## CsIOF4 (Pnma)
r2SCAN+rVV10 results
shear modulus: 7 GPa
Young's modulus: 20 GPa

## titanium tin carbide MAX phase
r2SCAN results
ratio of the second-greatest to the greatest of the three principal plasma energies: 1
share of sunlight that a flat surface absorbs: 47 %
transmittance of daylight through a film 200 nm thick: 0.00 %
plasmonic quality −ε1/ε2 at 555 nm: 0.00
reflectance at 555 nm: 48 %
contrast of the reflectance between polarisations at 555 nm: 16 points

## AgCdAlTe3 (C222)
HSE06 results
calculated least direct gap: 1.59 eV
calculated band gap with spin-orbit coupling: 1.36 eV
density: 5.41 g/cm³
energy above competing phases: 16 meV/atom

## FeAs4 (C2/m)
r2SCAN results
bulk modulus: 110 GPa